Q: What does SevenNet-0 (machine-learned potential) give for Cu2ZnSiO4 (P-3m1) (remark: without LO-TO splitting)?
A: The highest zone-center phonon frequency is 732 cm⁻¹.

Task: estimate the HSE06@PBE result for Ga3PAs2 (Imm2) (uniaxial strain ∥ [001]: -2.25%, transverse dimensions constant).
Answer: computed band gap 1.47 eV

Q: What does DFT (LDA) give for SnSiS4 (I-4) (remark: doubtful)?
A: The hole mass (harmonic mean over directions) is 0.674 m_e.

Task: estimate the RPBE result for a 2D slab of VS2 (-1.5% in-plane uniaxial strain perpendicular to the shortest lattice vector).
Answer: work function 5.79 eV

Q: What does PBE+D3(BJ) give for hexagonal Na3Sb (P6_3/mmc) (under biaxial strain of +1.5% in the (0001) plane, other dimensions fixed)?
A: The lowest optical phonon at the zone centre (negative if imaginary) is 43.44 cm⁻¹.

Task: estimate the DFT (LDA) result for GeSiO4 (I4_1md).
Answer: hole mass (harmonic mean over directions) 1.303 m_e

Experiment gives WP (B31, Pnma) a band gap of 0 eV (a metal, no gap).
Q: What does rev-vdW-DF2 give for WP (P63mc)?
A: The computed band gap is 0.00 eV.

Task: estimate the DFT-PBE result for WMo (Cmmm) (biaxial ε∥ = -2.4%, (001) plane).
Answer: computed band gap 0.00 eV

Task: estimate the AM05 result for Cd4SiS6 (Cc).
Answer: formation energy -0.64 eV per atom

Q: What does DFT-r2SCAN give for TiSi (Cmmm) (biaxial ε∥ = +2.25%, (001) plane)?
A: The lowest optical phonon at the zone centre (negative if imaginary) is 139.8 cm⁻¹.

Task: estimate the PET-MAD-S 1.6+D3(BJ) (machine-learned potential) result for HfTiS4 (P-3m1).
Answer: lowest optical phonon at the zone centre (negative if imaginary) 32.29 cm⁻¹

Task: estimate the DFT (LDA) result for Bi2Sc2Se3Te3 (Cm).
Answer: computed band gap 0.33 eV